Calculated properties

compound, symmetry, system, method, remark, result
monoclinic HfO2, P21/c, Ir on Hf's site, DD-RSH-CAM, -, "shortest Ir–O separation, defect charge -5 1.92 Å; iridium displacement from the lattice site in the -5 charge state 1.42 Å"
a Ga vacancy near the interface of pseudomorphic Al0.5Ga0.5N on GaN(0001), -, "1.0 Å into the GaN from interface 1, the Ga face, (0001), of GaN against Al0.5Ga0.5N, at a site bonded to 4 N", r²SCAN, one site in one model; shallow levels aren't counted; the defect moves or rebonds away from this site; includes a wider rearrangement of the stack, "energetically favoured charge state with E_F at the top of the GaN valence band 3 e; favored charge state under n-type-limit conditions, E_F = E_C of GaN -3 e"
vanadium aluminum carbide, "P6₃/mmc, hexagonal", "vacancy-mediated migration of nickel, on the Al sublattice, in a pair with one Al vacancy", RPBE on r2SCAN geometries, the same calculation in r2SCAN missed its lab check, extrinsic diffusion activation energy (fixed vacancy concentration) 0.90 eV
wurtzite Al₀.₆₇Sc₀.₃₃N(0001) thin-film capacitor with its top and bottom Mo(110) electrodes shorted together, -, "8 cation planes thick, ordered alloy with zigzag chains of the rarer cation, bcc Mo strained to fit the film, abrupt single-domain model, with 1/3 N removed for each outermost cation at its top interface, polarized away from the top interface", PBEsol on r2SCAN+rVV10 geometries, not checked against measurements; includes any change in the interface's reconstruction, "energy change from the stoichiometric interface (relative to N2 at 0 K, uncorrected) 2.02 eV per N removed"
wurtzite aluminum nitride, -, "titanium incorporated on the aluminum sublattice complexed with zirconium incorporated on the aluminum sublattice, charge 0, spin 1, about Cs symmetry, nucleus: Ti with 4 N at 1.99 to 2.10 Å, part of the defect and with the most spin", DD-PBE0 on HSE06 geometries, "transition-metal guests' couplings missed their lab check; the ground state is unsure; the orbital term is left out, and may be large", ⁴⁷Ti anisotropic hyperfine coupling b (A∥ = a + 2b) -4.23 MHz
amorphous oxide with a metal composition of In:Ga:Zn = 5:1:6, -, "O atom (bonded to 1 In and 3 Zn at 1.90 to 2.32 Å), pristine structure from quench run 5", LAK on r2SCAN geometries, such values missed their lab check; a learned potential made the glass, ¹⁷O C_Q -1.98 MHz
silicon, "Fd3̄m, cubic", "90° Shockley partial dislocation with an Ge interstitial, Burgers vector 1/6⟨112⟩, line along ⟨110⟩, glide plane (111), core structure: glide set, with the double-period reconstruction, one defect per 15.4 Å of line", r²SCAN, "this method missed its lab check; the core shifts or is rebuilt, so it depends on the defects' spacing", binding energy to the dislocation (positive = attractive) at a Fermi level 0.07 eV above the VBM 1.73 eV; binding energy to the dislocation (positive = attractive) at a Fermi level 0.59 eV above the VBM 2.26 eV
"SiH₂I₂(ads) → SiH₂I(ads) + I(ads) on MoSi₂(112) (tetragonal, Si termination, Cl precoverage 8.1 nm⁻²)", -, in-plane cell area 1.24 nm², optB88-vdW//rev-vdW-DF2, "the same calculation in rev-vdW-DF2 missed its lab check on clean surfaces' barriers; the layer has a lower arrangement that the search missed; the surface itself rearranges; the layer rearranges into a higher form than its reference, and a lower one may exist; may include a further rebuilding of the surface; the barrier may be too low, as DFT didn't follow the whole path", TS energy vs. gas-phase reactant 1.66 eV
clean bixbyite In₂O₃(111) surface, -, "Cl atom (in ClF; bonded to F, and to O of the surface) of reacted ClF3 (split into ClF2 (on In and O) and F (on In)), adsorbed at a surface density of 0.56 × 10¹⁴ per cm²", r2SCAN on r2SCAN+rVV10 geometries, "other products may be lower; less sure, as electrons probably drifted into a level that the hole pulls down", "Bader charge on Cl in the core-hole state, including the charge of the hole 1.06 e; adsorbate's uptake of Bader electrons in response to core ionisation (overstates the charge transfer) 0.92"
gallium arsenide, "F4̄3m, cubic", "undissociated screw dislocation, Burgers vector 1/2⟨110⟩, line along ⟨110⟩, core structure: glide set, reconstructed with a double period, dipole array with cores 20 Å apart", r²SCAN, "this method missed its lab check; the lowest core is split in two, so its energy depends on the cell", dislocation core energy difference from the r2SCAN lowest-energy core reconstruction 0.035 eV/Å
alpha-SnO, P4/nmm, "Na on Sn's site next to interstitial H, charge 0", r²SCAN, such values missed their lab check, "initial-state shift in O 1s core-electron binding energy (ΔCEBE) from its perfect-crystal value, for a single atom 4.6 Å from the defect center -0.16 eV"
PF3 adsorbed on Si-terminated MnP-type RhSi(011) (axes b < a < c) precovered with 12.6 Si per nm², -, 1.58 nm² cell, rev-vdW-DF2, the search may have missed a lower arrangement of the layer, "net Bader charge of the adsorbate -0.27 e; work function change upon adsorption, ΔΦ 0.19 eV; upper end of the adsorbate's harmonic vibrational spectrum 799 cm-1"
wurtzite GaN, P63mc, "B on Ga's site next to O on N's site, charge +1, Cs symmetry", r²SCAN, -, average distance between the defect B atom and 3 neighboring N atoms 1.532 Å; average distance between the defect O atom and 3 neighboring Ga atoms 1.929 Å; total spin magnetic moment 0 Bohr magnetons
pristine (111) facet of Ag, -, "ordered monolayer of the alcohol C10H5F17O (R-OH → RO* + ½ H2, R = 1H,1H,2H,2H-perfluorodecyl), molecular coverage 3.47 nm⁻², 1 per periodic cell", r2SCAN+rVV10 on rev-vdW-DF2 geometries, not checked against measurements, SAM formation energy per molecule vs the unfunctionalized surface and gas-phase precursor (negative if exothermic) -0.75 eV; work function of the bare surface 4.56 eV
"CoCp2 adsorbed on bare θ-TaN(0001), ending in Ta", -, "molecular adsorption, coverage 1.12 nm⁻²", r2SCAN+rVV10, "partly dissociated, with a bond stretched by over 18%; the surface is metastable, as it has a lower form", "net Bader charge of the adsorbate -4.16 e; adsorption-induced work function change -1.97 eV; adsorbate magnetic moment, Hirshfeld spin analysis, magnitude 1.68 Bohr magnetons"
ordered In₀.₅Al₀.₅P, "P4̄m2, tetragonal", magnesium interstitial defect, r²SCAN, the guest may have taken a host atom's site, "shortest Mg–P separation, defect charge 0 2.38 Å"
F-covered α-cristobalite SiO₂(101) (4.9 F atoms/nm²), -, "recoil ejection of Si from the surface, PKA: Si with 4 Si–O bonds to the surface, depth from topmost atom: 2.44 Å, direction: outward normal, cell: 1.63 nm², temperature: 0 K", r²SCAN, -, average Si-O bond length to the surface before the kick 1.61 Å; Bader charge on the kicked Si atom before the kick 3.24 e; mean Bader charge ⟨q_O⟩ of its bonding partners before the recoil -1.61 e
TiRu, "Pm3̄m, cubic", "F bound to the Ti vacancy, F adjacent to 1 Ru and 4 Ti, one Ru_Ti antisite formed by Ru vacating its own site", PBEsol on rescaled r2SCAN geometries, not checked against measurements, "interstitial F–vacancy binding energy without zero-point correction (positive = attractive) 2.38 eV; zero-point-corrected vacancy binding energy E_bind of interstitial F (ZPE from r2SCAN, positive when binding is favorable) 2.38 eV"
supported 4-atom In cluster on adsorbate-free C54-TiSi₂(001), -, "lowest-lying isomer found, unreacted with the support", r2SCAN+rVV10, "this method missed its lab check; the thin slab distorts; the surface is metastable, as it has a lower form", "average binding energy per atom of the supported cluster, free-atom reference (positive = bound) 2.81 eV"
gaseous SnCl2(NEtMe), -, name: dichloro(ethylmethylamido)tin, CCSD(T)//ωB97X-D3(BJ), not checked against measurements; the ion is at best metastable, IP_ad 7.81 eV
HCOOH* dissociating to HCOO* + H* on Ru(0001) at 1.3 chd/nm², -, "1.59 nm² cell, chd: 1,3-cyclohexadiene", rev-vdW-DF2, the search may have missed a lower arrangement of the layer, "stretched O-H bond length in the TS geometry (bond breaking) 1.34 Å; ν‡ (magnitude of the imaginary frequency, fixed slab) 1042 cm-1; net atomic Bader charges summed over the adsorbate in the transition state -0.41 e; ZPVE correction to the forward barrier height -0.17 eV"
bilayer of SnSSe (S-Sn-Se from the bottom) in AbC BcA stacking, -, "stacking written from the bottom layer up, anion sites capitalized", LDA, not checked against measurements, computed band-gap energy 0.44 eV
reaction Al(iPr-amd)I* → AlI* + iPr-amd* on Al-terminated Ni2Al3(10-11), -, "iPr-amd: N,N'-diisopropylacetamidinate", harmonic transition-state theory on RPBE//rev-vdW-DF2, -, "lg(k_fwd/s⁻¹) at 200 °C -0.4; lg(k_fwd/s⁻¹) at 300 °C 2.0; lg(k_fwd/s⁻¹) at 400 °C 3.7; log₁₀(k_−1/s⁻¹), reverse step, per site with θ = 1 for each reacting adsorbate, T = 300 °C -7.9"
"thermal ALD of Mo2N on Mo/N-terminated β-Mo2N(001) from MoO2Cl2, then NH3, then H2", -, "doses: 10 Pa for 2 s then 100 Pa for 10 s then 100 Pa for 10 s, with 5 s purges", a mean-field microkinetic model on rev-vdW-DF2 (worse than guessing on published processes), "this model missed its lab check; the model lacks some of a nitride's states, so a lack of growth may be false; saturation is unsure, as dense layers rebuild the surface; no growth of Mo2N; that may be false, as this functional puts deposition too far uphill; the cycles swing, perhaps falsely, and their mean is taken", net Mo gain per ALD cycle at a substrate temperature of 300 °C 0.030 atoms/nm²; net N gain per ALD cycle at a substrate temperature of 300 °C 0.041 atoms/nm²
beta-silicon carbide, -, "aluminum incorporated on the silicon sublattice complexed with a hydrogen interstitial defect, 3C polytype, charge 0, Cs symmetry, atom: the defect's H, with 1 C and 1 Al as neighbours", r²SCAN, -, "ω_E (stiffest axis, all other atoms clamped) 2739 cm-1; Einstein wavenumber along the intermediate principal axis (all other atoms fixed) 1429 cm-1; ν̃_E (softest axis, all other atoms fixed) 642 cm-1"
"molybdenum (100) surface, bare before adsorption, with 5.1 × 10¹⁴ Br atoms/cm² adsorbed", -, "reaction 1/2 Br2(g) → Br(surface), surface area of 0.79 nm² per cell", RPBE//r2SCAN+rVV10, r2SCAN+rVV10 missed its lab check; r2SCAN+rVV10's magnetism here may be an artefact, "mean differential reaction energy over the range from zero to this coverage -2.52 eV; coverage-averaged reaction energy, 2.5 nm⁻² → this coverage -2.48 eV"
Ge vacancy near the interface of HfO₂/SiO₂ on Si₀.₇₅Ge₀.₂₅(001) pseudomorphically strained to Si, -, "1.7 Å deep in Si₀.₇₅Ge₀.₂₅ at the lower interface 4, Si₀.₇₅Ge₀.₂₅(001)/SiO₂, 4 Si neighbours", HSE, one site in one model; one charge is only metastable; the defect moves or rebonds away from this site; includes a wider rearrangement of the stack; this method missed its lab check, "trap energy E_T − E_V for the -1/-2 transition, with respect to the Si₀.₇₅Ge₀.₂₅ valence band 1.20 eV; depth of the (-1/-2) level below the Si₀.₇₅Ge₀.₂₅ conduction band minimum -0.29 eV; E_t − E_v (-1/-2), a-HfO₂ 4.70 eV; (-1/-2) charge transition level below the CBM of amorphous HfO₂ 0.85 eV; E_t − E_v (-1/-2), a-SiO₂ 5.27 eV; (-1/-2) charge transition level below the CBM of amorphous SiO₂ 2.20 eV"
wurtzite ZnO:Sc with 12.5% cation-site substitution and 6.25% of cation sites vacant for charge compensation, -, "fully relaxed, single Zn₃₉Sc₆O₄₈ SQS", LDA, not checked against measurements, piezoelectrically stiffened longitudinal sound velocity along the c axis 5.79 km/s
the reaction Rh(C2H4)2(Cp)* → Rh(C2H4)2* + (Cp)* on Rh(111) precovered with 5.1 H per nm², -, 1.57 nm² cell, rev-vdW-DF2, "this method missed its lab check on clean surfaces' barriers; the path may rise further; any barrier to entering the layer is left out; only an estimate, as no saddle converged", TS energy vs. gas-phase reactant -0.63 eV
β-Si₃N₄(0001) surface with 6.0 NH₂ and 6.0 NH groups per nm², -, "Si atom (in C2H7NSi; bonded to H and N, and to N of the surface) of the adsorbed product of the step N-SiH(NMe2)2* + H → N-SiH(NMe2)* + HNMe2 (earlier: SiH(NMe2)3 binds at N-H and loses NMe2 as HNMe2), adsorbed at a surface density of 0.67 × 10¹⁴ per cm²", r2SCAN ΔSCF on r2SCAN+rVV10 geometries, not checked against measurements; the product may have lower forms, ΔE_B(Si 2p3/2) vs. gas-phase SiH(NMe2)3 Si bonded to H and 3 N -1.48 eV; initial-state part of the Si 2p3/2 shift (relative to Si bonded to H and 3 N in gaseous SiH(NMe2)3) -0.16 eV; final-state (screening) part of the Si 2p3/2 shift (relative to Si bonded to H and 3 N in gaseous SiH(NMe2)3) -1.32 eV
"restructured, hydroxylated tetragonal-phase SrTiO₃(001) slab, SrO-terminated, with OH bridging pairs of Sr and lattice OH, 3.3 OH per square nanometre swapped for F", -, surface area of 1.21 nm² per cell, r2SCAN+rVV10, -, "average Bader charge, before surface modification, on surface Sr atoms that receive 1 added F 1.63 e; q_Sr from Bader analysis, averaged over surface Sr with 1 bonded added F, after modification 1.64 e; initial mean bond distance to back-bonded O neighbors, intact bonds, for surface Sr that takes up 1 added F 2.613 Å; average length of the unbroken Sr–O back bonds after surface modification, for surface Sr atoms with 1 added F attached 2.617 Å"
an extra Rh atom in amorphous GeSe2, -, "charge +1, Fermi level at mid-gap, mean over cells' lowest sites", PBEsol on r2SCAN geometries, not checked against measurements; a learned potential made the glass; the guest binds to a flaw of the glass in some cells, heat of solution relative to bulk Rh -0.85 eV; formation energy with μ_Rh set to the energy of an isolated Rh atom -7.52 eV